DFT results

Compound & Case & Theory & Remark & Result \\
\hline
Mo(110) (clean surface) & reaction pyridine → C5H4N* + H* (by C-H scission), 1.12 nm² cell, gas at 10 Pa & transition-state theory on rev-vdW-DF2//r2SCAN+rVV10 & this method missed its lab check on sticking probabilities; assumes that the H is carried off & lg(r$_{net}$ / s⁻¹) per site, competing pathways excluded, T = 150 °C 4.4; lg(r$_{net}$ / s⁻¹) per site, competing pathways excluded, T = 250 °C 4.4; lg(r$_{net}$ / s⁻¹) per site, competing pathways excluded, T = 350 °C 4.4; lg(r$_{net}$ / s⁻¹) per site, competing pathways excluded, T = 450 °C 4.3 \\
N in place of one Ti atom 3.1 Å below the Si/Ti-terminated TiSi(210) surface & axes b < c < a, N relaxes off the site & BEEF-vdW on rescaled rev-vdW-DF2 geometries & the same calculation in rev-vdW-DF2 missed its lab check on pure metals & E$_{subst}$ for N replacing Ti, with μ(N) = E(NH$_3$, gas) − (3/2)E(H$_2$, gas) and μ(Ti) = E(solid Ti) per atom 3.43 eV; segregation energy relative to the equivalent site 5.1 Å below the surface (negative if this site is favored) -0.65 eV \\
Cl at the coincidence interface of Rh(111) with N-terminated TiN(111) & one solute atom per 1.00 nm², matched at 16:13 surface cells, rotated by 13.9°, TiN strained by -0.4% and -0.4% & GGA-PBEsol & not checked against measurements; an idealized interface, with no sites tried inside the TiN & solute binding energy at the most stable site relative to a substitutional site in bulk Rh, negative if bound -1.36 eV \\
gas-phase ion-pair formation e⁻ + IrMeCl3 → IrMeCl2⁺ + Cl⁻ + e⁻ & - & CCSD(T)//ωB97X-D3(BJ) & not checked against measurements; a ground state's spin is unsure & thermochemical onset at 0 K 8.15 eV \\
extra La atom in amorphous SiOₓ with x = 1.5 & charge +3, mean over cells' lowest sites & r²SCAN & this method missed its lab check; the glass is a bond-switching model & first-neighbour distance of the La atom 2.46 angstrom \\
P42/nmc tetragonal Hf$_{0.5}$Zr$_{0.5}$O$_2$, Ga on 18.8% of cation sites, compensating O vacancies on 4.69% of O sites & stress-free, one quasi-random Hf13Zr13Ga6O61 cell & DFT-LDA & the same calculation in r2SCAN+rVV10 missed its lab check; the tetragonal cell is distorted, and is tetragonal only on average & average low-frequency dielectric constant at constant strain 24.9; smallest principal component of the clamped static dielectric tensor 19.4; intermediate principal component of the static permittivity tensor (clamped) 26.9; largest principal static relative permittivity ε^S 28.6 \\
a-SiO$_2$ with CH$_3$ bonded to surface Si at 4.1 groups/nm² & C atom (in a molecule with no bond to the surface; bonded to 3 H and N; one of 8 alike) of intact adsorbed Sn(NMe2)4, coverage 0.69 per nm² & HSE06 ΔSCF on r2SCAN+rVV10 geometries & not checked against measurements; one small patch, and a learned potential made the glass & C 1s core-level shift (CLS) referenced to C with 3 H and one N as bonded neighbors in the isolated Sn(NMe2)4 molecule -0.56 eV \\
anatase-type TiO$_2$ containing 1 interstitial H and 1 Ti-site Sc for every 16 formula units & lowest arrangement found, stress-free, space group Pm, the ideal anatase cell's axes a ≤ b & DFT-LDA & the same calculation in PBEsol on the r2SCAN+rVV10 structure missed its lab check & optical dielectric constant along the a axis 6.71; relative permittivity at optical frequencies for E ∥ b 6.50; electronic (ion-clamped) permittivity along c 6.04 \\